| Compound | Space group | System | Method | Result | measured |
|---|---|---|---|---|---|
| FeBr2 | - | sheet, +4% biaxial strain in its plane | DFT-PBEsol | D(E) averaged from about 0.2 eV below to about 0.2 eV above E_F 1.041 states/eV per atom; DOS spin polarization near E_F -100 %; maximum spin magnetic moment on a single atom 3.471 Bohr magnetons; strain energy 17.48 meV/atom; mean in-plane stress (σ_xx + σ_yy)/2 (negative in compression) 1.714 N/m | - |
| Hf3TiO8 | Cmmm | - | DFT-r2SCAN | theoretical direct band gap 2.087 eV | - |
| Bi2TlRbO4 | C2, monoclinic | uniaxial strain ε = -2% along [100] | DFT-PBE | average volume per atom 24 Å³/atom | - |
| PbHg2P2 | P-4m2, tetragonal | 6 GPa | DFT-PBE | D(E) averaged from about 0.2 eV below to about 0.2 eV above E_F 0.444 states/eV per atom | - |
| 3C-silicon carbide | F-43m, cubic | - | PBE+D3(BJ) | theoretical direct band gap 4.587 eV | smallest direct gap = 6.0 eV (cubic, 300 K) |
| SnGeTe2 | Pm, monoclinic | (001) in-plane biaxial strain of +3% | DFT-PBE | lattice constant a 4.666 angstrom; unit cell dimension b 4.495 angstrom; lattice parameter c 6.301 angstrom; volumetric mass density 5.623 g/cm^3; mean nearest-neighbor separation 2.908 angstrom; minimum first-shell distance around Ge 2.834 angstrom | - |
| 3R-WS2 | R3m | - | optB88-vdW | G_Hill 40.92 GPa; modulus of elasticity (Hill average) 100.6 GPa; c11 244.9 GPa; c12 58.82 GPa; c13 14.88 GPa | WS2 (P63/mmc): Young's modulus = 302.4 GPa (monolayer) |
| NbZrCN | P4/mmm, tetragonal | - | DFT-HSE06 | theoretical band gap 0.0 eV | - |